DFT results

Zr2Ti2CN3 [R3m] by PET-OMAD-S (machine-learned potential) -> bulk modulus B 238 GPa
tin silicide (Sn7Si5) [P3m1] by SevenNet-l3i5 (machine-learned potential) -> bulk modulus B 53 GPa
Ti4HfCN4 [R3m] by PET-OMAD-S (machine-learned potential) -> bulk modulus B 252 GPa
SC16 GaAs by r2SCAN -> bulk modulus B 70 GPa; vs experimental value: GaAs (phase not stated): bulk modulus 75.5 GPa (298 K, cubic, from single-crystal elastic constants)
hexagonal diamond Si by revPBE -> bulk modulus B 86 GPa; vs experimental value: Si (Fd-3m): bulk modulus 99 GPa (experimental reference value)
half-Heusler ScPtSb [F-43m] by PBEsol -> bulk modulus B 125 GPa
magnesium tin cadmium sulfide (Mg2SnCdS4) [P4/mmm] by MACE-MPA-0 (machine-learned potential) -> bulk modulus B 63 GPa
gallium antimonide (GaSb) [F-43m], in the InSb lattice by PBE+D3(BJ) -> bulk modulus B 18 GPa; vs experimental value: unstrained GaSb (zincblende, F-43m): bulk modulus 57 GPa